Simulation summary

* zinc-blende SiGe (F-43m), B on Ge's site next to interstitial H, an ordered alloy, charge 0, C3v symmetry, local vibrational mode: the 6th highest of 6, in a phonon gap: r2SCAN squared amplitude of the normalized mass-weighted eigenvector on a Si atom 1.63 Å from the defect H 0.42, fraction of the mode's kinetic energy localized on the defect's B atom 0.10, squared amplitude of the normalised mass-weighted eigenvector on a nearby Ge atom (highest value among 3 such atoms) 0.08, fractional contribution of a nearby germanium atom to the kinetic energy of the mode (2nd highest of 3 such contributions) 0.08, normalised kinetic energy distribution (KED) weight of the Ge atom contributing 3rd most to the mode out of 3 nearby 0.08, squared amplitude of the normalized mass-weighted eigenvector on a Si atom 2.08 Å from the defect B 0.02
* cuprite (dicopper oxide), nitrogen substitutional on oxygen ($\mathrm{N_{O}}$), charge -1, Td symmetry, local vibrational mode: the only one, 3-fold degenerate: r2SCAN fraction of the mode's kinetic energy localized on the defect's N atom 0.79, squared amplitude of the normalized mass-weighted eigenvector on a Cu atom 1.80 Å from the defect N 0.04, largest single-atom fractional contribution to the mode kinetic energy among the 3 Cu neighbors 1.81 Å away from the N of the defect 0.04, 2nd highest kinetic energy distribution (KED) fraction among the 3 copper atoms 1.81 Å from the defect's nitrogen 0.04, fraction of the mode's kinetic energy on a Cu atom 1.81 Å from the defect's N atom (3rd largest fraction among 3 such atoms) 0.04
* monoclinic HfO2 (P21/c), interstitial N, charge 0, at a 3-fold site of O, C1 symmetry, local vibrational mode: the only one, mainly a stretch of O-N: r2SCAN fraction of the mode's kinetic energy on one O atom 1.40 Å from the defect N atom 0.51, fraction of the mode's kinetic energy localized on the defect's N atom 0.48
* hafnium zirconate (#7), gallium substitutional on hafnium next to hydrogen at an interstitial site ($\mathrm{Ga_{Hf}}$–$\mathrm{H_{i}}$), polar orthorhombic phase, Hf and Zr in alternate (001) planes, charge -2, C1 symmetry, local vibrational mode: the 3rd highest of 3: r2SCAN (remark: the structure may be metastable in r2SCAN) fraction of the mode's kinetic energy localized on the defect's H atom 0.91, fraction of the mode's kinetic energy on one O atom 2.13 Å from the defect H atom 0.04, fraction of the mode's kinetic energy on one O atom 2.30 Å from the defect H atom 0.02
* α-quartz silicon(IV) oxide (#154), carbon substitutional on oxygen next to a nitrogen substitutional on oxygen ($\mathrm{C_{O}}$–$\mathrm{N_{O}}$), charge 0, C1 symmetry, local vibrational mode: the highest of 2, in a phonon gap: r2SCAN mode KE fraction on one nearby O 0.44, squared amplitude of the normalized mass-weighted eigenvector on a Si atom 1.75 Å from the defect N 0.13, fraction of the mode's kinetic energy localized on the defect's N atom 0.12, fraction of the mode's kinetic energy localized on the defect's C atom 0.10, squared amplitude of the normalized mass-weighted eigenvector on a Si atom 1.88 Å from the defect C 0.07
* zinc monoxide, silver substitutional on zinc next to hydrogen at an interstitial site ($\mathrm{Ag_{Zn}}$–$\mathrm{H_{i}}$), charge 0, Cs symmetry, local vibrational mode: the 4th highest of 4, mostly of atoms other than the defect's H, in a phonon gap: r2SCAN fraction of the mode's kinetic energy on one O atom 0.98 Å from the defect H atom 0.74, fraction of the mode's kinetic energy localized on the defect's H atom 0.05, fraction of the mode's kinetic energy on one Ag atom 1.96 Å from the defect H atom 0.02
* elemental silicon, substitutional boron atom next to a substitutional tin atom ($\mathrm{B_{Si}}$–$\mathrm{Sn_{Si}}$), charge -1, C3v symmetry, local vibrational mode: the 2nd highest of 2: r2SCAN fraction of the mode's kinetic energy localized on the defect's B atom 0.83, largest single-atom fractional contribution to the mode kinetic energy among the 3 Si neighbors 2.06 Å away from the B of the defect 0.04, 2nd highest kinetic energy distribution (KED) fraction among the 3 silicon atoms 2.06 Å from the defect's boron 0.04, fraction of the mode's kinetic energy on a Si atom 2.06 Å from the defect's B atom (3rd largest fraction among 3 such atoms) 0.04, angle between ⟨111⟩ and the displacement of the defect B atom 0 °
* α-aluminium oxide, carbon substitutional on oxygen ($\mathrm{C_{O}}$), charge -2, C1 symmetry, local vibrational mode: the 2nd highest of 2: r2SCAN (remark: may lie within the host's longitudinal optical band) fraction of the mode's kinetic energy localized on the defect's C atom 0.68, fraction of the mode's kinetic energy on one Al atom 1.89 Å from the defect C atom 0.04, fraction of the mode's kinetic energy on one Al atom 1.87 Å from the defect C atom 0.02, tilt of the defect C atom's oscillation direction away from the c-axis 83 °
* bixbyite In2O3 (Ia-3), C on O's site next to N on O's site, charge +3, C1 symmetry, local vibrational mode: the 3rd highest of 7: r2SCAN fraction of the mode's kinetic energy on one O atom 1.35 Å from the defect C atom 0.39, fraction of the mode's kinetic energy on one O atom 1.32 Å from the defect C atom 0.27, fraction of the mode's kinetic energy localized on the defect's N atom 0.24, fraction of the mode's kinetic energy localized on the defect's C atom 0.10, angle between ⟨111⟩ and the displacement of the defect N atom 11 °
* β-trisilicon tetranitride (#176), phosphorus substitutional on silicon next to a silicon-site vacancy ($\mathrm{P_{Si}}$–$\mathrm{V_{Si}}$), charge -3, Cs symmetry, local vibrational mode: the 2nd highest of 3 found about its light atoms, mostly of atoms other than the defect's P, in a phonon gap: r2SCAN (remark: further local modes may be missing) kinetic energy distribution (KED) fraction for the more strongly contributing of 2 N atoms located 1.72 Å from the defect P 0.39, fraction of the mode's kinetic energy on an N atom 1.72 Å from the defect's P (smaller fraction of 2 such atoms) 0.26, fraction of the mode's kinetic energy localized on the defect's P atom 0.05
* monoclinic gallia, gallium-site vacancy next to hydrogen at an interstitial site ($\mathrm{V_{Ga}}$–$\mathrm{H_{i}}$), charge -1, at a 4-fold site of Ga, Cs symmetry, local vibrational mode: the 2nd highest of 2, a bend or wag of H across its bond to O: r2SCAN fraction of the mode's kinetic energy localized on the defect's H atom 0.84, fraction of the mode's kinetic energy on one O atom 0.97 Å from the defect H atom 0.12
* 4H-carborundum, chlorine substitutional on carbon next to hydrogen at an interstitial site ($\mathrm{Cl_{C}}$–$\mathrm{H_{i}}$), 4H polytype, charge -1, C1 but nearly Cs symmetry, local vibrational mode: the highest of 3, mainly a stretch of Si-H: r2SCAN fraction of the mode's kinetic energy localized on the defect's H atom 0.98, tilt of the defect H atom's oscillation direction away from the c-axis 0 °
* indium gallium zinc oxide (#10), silicon substitutional on gallium next to zinc on the gallium site ($\mathrm{Si_{Ga}}$–$\mathrm{Zn_{Ga}}$), Ga and Zn ordered in rows, charge 0, C1 symmetry, local vibrational mode: the highest of 4: r2SCAN fraction of the mode's kinetic energy localized on the defect's Si atom 0.45, fraction of the mode's kinetic energy on one O atom 1.63 Å from the defect Si atom 0.37, fraction of the mode's kinetic energy on one O atom 1.64 Å from the defect Si atom 0.15
* wurtzite GaN (P63mc), Be on Ga's site next to O on N's site, charge 0, C3v symmetry, local vibrational mode: the 2nd highest of 4, 2-fold degenerate, in a phonon gap: r2SCAN fraction of the mode's kinetic energy on one N atom 1.74 Å from the defect Be atom 0.02
* aluminium nitride, titanium substitutional on aluminum next to hydrogen at an interstitial site ($\mathrm{Ti_{Al}}$–$\mathrm{H_{i}}$), charge 0, Cs symmetry, local vibrational mode: the highest of 3, mainly a stretch of Ti-H: r2SCAN fraction of the mode's kinetic energy localized on the defect's H atom 0.98, tilt of the defect H atom's oscillation direction away from the c-axis 74 °
* monoclinic zirconium oxide, chlorine substitutional on oxygen next to hydrogen at an interstitial site ($\mathrm{Cl_{O}}$–$\mathrm{H_{i}}$), charge +2, at a 3-fold site of O, C1 symmetry, local vibrational mode: the 2nd highest of 2, a bend or wag of H across its bond to O: r2SCAN fraction of the mode's kinetic energy localized on the defect's H atom 0.86, fraction of the mode's kinetic energy on one O atom 0.97 Å from the defect H atom 0.07
* C-type yttrium(III) oxide, aluminum substitutional on yttrium next to an yttrium-site vacancy ($\mathrm{Al_{Y}}$–$\mathrm{V_{Y}}$), charge -3, C1 symmetry, local vibrational mode: the 2nd highest of 2 found about its light atoms, mostly of atoms other than the defect's Al: r2SCAN fraction of the mode's kinetic energy on one O atom 1.82 Å from the defect Al atom 0.59, fraction of the mode's kinetic energy on one O atom 1.84 Å from the defect Al atom 0.18, fraction of the mode's kinetic energy localized on the defect's Al atom 0.10, fraction of the mode's kinetic energy on one O atom 1.77 Å from the defect Al atom 0.02
* MgO (Fm-3m), vacancy of O next to interstitial H, charge +1, Oh symmetry, local vibrational mode: the only one, 3-fold degenerate: r2SCAN (remark: the H fills the vacancy) fraction of the mode's kinetic energy localized on the defect's H atom 0.95
* HfSiO4 (I41/amd), P on Si's site next to a vacancy of Hf, charge -1, C1 symmetry, local vibrational mode: the highest of 2 found about its light atoms, mainly a stretch of O-P: r2SCAN (remark: further local modes may be missing; may lie within the host's longitudinal optical band) fraction of the mode's kinetic energy on one O atom 1.50 Å from the defect P atom 0.41, fraction of the mode's kinetic energy localized on the defect's P atom 0.35, kinetic energy distribution (KED) fraction for the more strongly contributing of 2 O atoms located 1.56 Å from the defect P 0.04, fraction of the mode's kinetic energy on an O atom 1.56 Å from the defect's P (smaller fraction of 2 such atoms) 0.03, tilt of the defect P atom's oscillation direction away from the c-axis 34 °
* rutile SnO2 (P42/mnm), vacancy of Sn next to interstitial H, charge -3, C1 but nearly Cs symmetry, local vibrational mode: the 2nd highest of 3 found about its light atoms, a bend or wag of H across its bond to O: r2SCAN (remark: further local modes may be missing) fraction of the mode's kinetic energy localized on the defect's H atom 0.88, fraction of the mode's kinetic energy on one O atom 0.98 Å from the defect H atom 0.11, tilt of the defect H atom's oscillation direction away from the c-axis 61 °